Calculated properties

Task: estimate the r²SCAN result for a (11-20) slab of K4ZnAs2 [R-3m, No. 166] (14.2 Å slab) (remark: doubtful: it includes the strain energy of another functional's geometry).
Answer: surface energy per unit area 0.3 J/m²

Q: What does PBEsol give for a (11-20) slab of MgIn2TiN4 [P-6m2, No. 187] (3.5 Å slab)?
A: The average nearest-neighbor distance is 1.974 angstrom, the z_max − z_min of the slab's atomic positions is 2.484 angstrom and the minimum interatomic distance is 1.782 angstrom.